DFT results

formula  space group  method  result
ZrCl₄  Imma, No. 74  r2SCAN+D4  interchain E_b 82 meV/Å
RhTe6Cl3  R-3c  r2SCAN+D4  interchain E_b 249 meV/Å; binding energy per unit chain length with the dispersion term omitted 106 meV/Å
SnBrF  Pnma, No. 62  r2SCAN+rVV10  interchain E_b 294 meV/Å